Computed values

Compound  Space group  System  Functional  Remark  Result
gaseous HfCl2  -  -  PBE0-D3(BJ)  -  permanent dipole moment 0.54 D; highest occupied molecular orbital (HOMO) energy -6.11 eV; calculated ΔE_HOMO-LUMO 3.48 eV; zero-point vibrational correction 4.6 kJ mol⁻¹; S° at T = 298 K 305 J/(mol K); calculated harmonic wavenumber of the strongest IR absorption band 380 cm^-1
NH3* → NH2* + H* on Mo(110) already carrying 3.6 × 10¹⁴ Br adatoms/cm²  -  slab cell with a surface area of 1.12 nm²  harmonic transition-state theory on RPBE//rev-vdW-DF2  -  log10 of the rate constant of the forward reaction in s⁻¹ at 200 °C 4.9; log10 of the rate constant of the forward reaction in s⁻¹ at 300 °C 6.2; log10 of the rate constant of the forward reaction in s⁻¹ at 400 °C 7.1; log10 of the reverse rate constant in s⁻¹ at 300 °C, per site at unit coverages 0.4
Ta_Ti at the 180° (100) domain wall in tetragonal BaTiO3  -  coherently strained on SrTiO3, defect in the +1 charge state at (0.5, 0.5, 0.5) of the non-polar reference cell, areal defect density on the wall 1/65 Å⁻², flat-wall migration  r²SCAN on r²SCAN+rVV10 geometries  not checked against measurements; uncorrected for its images' field, which can attract the wall  energy barrier for the domain wall to step through the defect in the easier direction 0.211 eV; energy barrier for the domain wall to step through the defect in the harder direction 0.211 eV; overall barrier to wall passage through the defect, lower-barrier direction 0.318 eV; ΔE_barrier for the DW to pass the defect, overall, harder direction 0.318 eV
a-SiO2 with CH3 bonded to surface Si at 4.1 groups/nm²  -  O atom (bonded to O and Si of the surface) of adsorbed atomic O, θ = 0.69 nm⁻²  r²SCAN on r²SCAN+rVV10 geometries  one small patch, and a learned potential made the glass; at best metastable, as a reacted form is lower; a bond of the surface opens  Bader effective charge of oxygen in the ground state -0.84 e
bixbyite In2O3  Ia-3, no. 206  silicon–fluorine complex (Si_In–F_O), charge +2, on the In site with 6 O at 2.13 to 2.23 Å, atom: Si with 4 O at 1.67 to 1.70 Å, part of the defect  r²SCAN ΔSCF  such values missed their lab check; the frozen core may make Si's shifts 10 to 20% too large  Si 2p core-level shift with respect to Si_In in the +1 charge state -0.08 eV; initial-state term of ΔE_B(Si 2p) (reference: Si on the In site, defect charge +1) -0.38 eV; final-state component of the Si 2p CLS (vs. Si_In with q = +1) 0.30 eV
otherwise H-covered Si(110)  -  reaction Si2H5* → SiH* + SiH4(g) (elimination from an adsorbed fragment; the group's SiH3 leaves with one of its own H atoms) at two bonded surface atoms (Ge-Si2H5 and Ge-H), 1.25 nm² cell  HSE06-D3(BJ)//r²SCAN+rVV10  not checked against measurements; no saddle was found  energy barrier 2.12 eV
a-Al2O3 (7.2 F/nm²)  -  surface Al atom (bonded to F and 4 O, and to N of the adsorbate; 1.7 Å below the adsorbate-free surface's top heavy atom) beside intact adsorbed NH3, θ = 0.90 nm⁻²  r²SCAN on r²SCAN+rVV10 geometries  one small patch, and a learned potential made the glass; the surface is metastable, as it has a lower form; a bond of the surface opens  Bader effective charge of aluminum in the ground state 2.52 e; Q_Bader of Al (final state, incl. core-hole charge) 2.95 e
polar orthorhombic (Pca21) HfO2 with Gd on 6.25% of the cation sites and Ta on 6.25% of the cation sites  -  stress-free, one quasi-random Hf28Gd2Ta2O64 cell, lowest unconstrained path found for polarization reversal in 32 formula units  r²SCAN+rVV10  4f levels left out  volume per cation site (TS) 33.16 Å³; calculated electronic band gap (at the transition state) 4.16 eV